[LDA] Au4Si(001) (C2221), 7.8 Å thick film: work function Φ = 5.21 eV
[r²SCAN+rVV10] SnGeSi2O8 (P2): calculated maximum gap around the Fermi energy = 3.866 eV, calculated energy gap between occupied and unoccupied states = 3.866 eV
[HSE06] ZrTi2In5(100) (I4/mmm), 6.4 Å thick film: electronic DOS in a window of about ±0.2 eV centered on the Fermi energy = 0.700 states/eV per atom
[HSE06] Cs2PdHgCl6 (I4/mmm): calculated maximum gap around the Fermi energy = 2.451 eV, calculated energy gap between occupied and unoccupied states = 2.451 eV
[PBEsol] B-Ta2O5(001), 10.7 Å thick film: E_vac − E_VBM = 8.41 eV
[r2SCAN] SrZn2GaPb (Fmm2): electronic DOS in a window of about ±0.4 eV centered on the Fermi energy = 0.250 states/eV per atom
[SevenNet-l3i5 (machine-learned potential)] ZrTiTa2Si8 (Amm2), neutral H interstitial, 36-atom cell, from the pure elements: energy of formation = 0.48 eV
[optB88-vdW] Pd5Se2 (P-1), P(Se), substitution level 1/8: electronic DOS in a window of about ±0.4 eV centered on the Fermi energy = 0.606 states/eV per atom
[AM05] CsRbCdNiF6 (F-43m) (remark: not the ground state): total magnetic moment per atom = 0.20 μB per atom
[r2SCAN] Ba2FeTaO6 (P4/mmm) (remark: not the ground state): electronic DOS in a window of about ±0.4 eV centered on the Fermi energy = 0.136 states/eV per atom, spin polarization P close to the Fermi level = -64.31 %, maximum spin magnetic moment on a single atom = 3.928 μ_B
[HSEsol] ZrRuPdGa(100) (I-4m2), 4.2 Å thick film: electronic DOS in a window of about ±0.2 eV centered on the Fermi energy = 0.440 states/eV per atom
[r2SCAN] BaLaAgS3 (P21/m), neutral La vacancy, 24-atom cell, from the pure elements: energy of formation = 8.89 eV